When the (001) AlInAu2Sr surface [P4/nmm, tetragonal] (outermost layer Au, subsurface Sr) is calculated with r2SCAN, the work function is 3.73 eV.
When the (11-1) Ga2Cu2TeSe3 surface [C2, monoclinic] (outermost layer CuGaTeSe, subsurface Cu, from the bulk band edges) is calculated with r2SCAN, the ionization energy is 4.90 eV.
When the (40-1) WCu2O5 surface [C2/m, monoclinic] (outermost layer O (out of 5 O), subsurface CuW0.5 (out of Cu4W2), 1.5 O (out of 5 O), 3.5 O (out of 5 O), Cu3W1.5 (out of Cu4W2), 4 O (out of 5 O) and 5 O) is calculated with r2SCAN, the empty surface states below conduction bottom is 0.54 eV and the tensile surface stress averaged over directions is 0.9 N/m.
We ran r2SCAN on the neutral point defect Va_W in D019 Co3W [P63/mmc, hexagonal] (under tungsten-rich conditions) and found that its formation energy is 3.21 eV.
We ran r²SCAN with HSE06 band edges on the point defect Si_B in CoBO3 [R-3c, rhombohedral] (in equilibrium with the competing phases the host would decompose into) and found that its formation energy with Fermi level at valence band top (charge +1) is 0.33 eV and its formation energy with Fermi level at valence band top (charge 0) is 1.87 eV.
When the (101) Ti3Ge surface [I-4, tetragonal] (outermost layer Ge, subsurface Ti) is calculated with r2SCAN, the work function is 4.09 eV.
When the (Va_Ge + As_Ge) complex in Ge is calculated with r2SCAN, the transition level above valence band (0/-1) is 0.06 eV and the transition level above valence band (-1/-2) is 0.26 eV.
When Ti2HfC2 [R-3m, rhombohedral] is calculated with r2SCAN, the formation energy is -0.84 eV/atom.